{"formula": "tetragonal HgZnTe2", "sg": "P-4m2, no. 115", "xc": "r2SCAN and r2SCAN+rVV10", "static dielectric constant": 16.2}
{"formula": "RhSbAs", "sg": "P21/c", "case": "holes", "xc": "r2SCAN + spin-orbit coupling", "remark": "The undoped crystal's own electrons and holes change the coefficient by 10 μV/K or more up to 10¹⁹ per cm³ at 600 K and up to 10²⁰ at 900 K, and the second set's often at heavier doping and lower temperature too. Those values hang on the gap, and on giving electrons and holes the same relaxation time. r2SCAN usually makes a gap too narrow. HSE06 gives these bands a gap of 0.59 eV", "Seebeck coefficient at 900 K (doping 1e+18 per cm³) [μV/K]": 50, "Seebeck coefficient at 900 K (doping 1e+19 per cm³) [μV/K]": 129, "Seebeck coefficient at 900 K (doping 1e+20 per cm³) [μV/K]": 293, "Seebeck coefficient at 900 K (doping 1e+21 per cm³) [μV/K]": 140}
{"formula": "orthorhombic zinc nitride fluoride", "sg": "Pna21, no. 33", "case": "free holes", "xc": "HSE06 + spin-orbit coupling", "Seebeck coefficient at 600 K (doping 1e+18 per cm³) [μV/K]": 787, "Seebeck coefficient at 600 K (doping 1e+19 per cm³) [μV/K]": 588, "Seebeck coefficient at 600 K (doping 1e+20 per cm³) [μV/K]": 390, "Seebeck coefficient at 600 K (doping 1e+21 per cm³) [μV/K]": 192}
{"formula": "rhombohedral Cu4SnP10", "sg": "R3m, no. 160", "case": "free holes", "xc": "r2SCAN + spin-orbit coupling", "remark": "The undoped crystal's own electrons and holes change the coefficient by 10 μV/K or more up to 10¹⁸ per cm³ at 600 K and up to 10¹⁹ at 900 K, and the second set's often at heavier doping and lower temperature too. Those values, of which some even have their sign reversed, hang on the gap, and on giving electrons and holes the same relaxation time. r2SCAN usually makes a gap too narrow. HSE06 gives these bands a gap of 1.04 eV", "Seebeck coefficient at 300 K (doping 1e+18 per cm³) [μV/K]": 466, "Seebeck coefficient at 300 K (doping 1e+19 per cm³) [μV/K]": 292, "Seebeck coefficient at 300 K (doping 1e+20 per cm³) [μV/K]": 204, "Seebeck coefficient at 300 K (doping 1e+21 per cm³) [μV/K]": 89}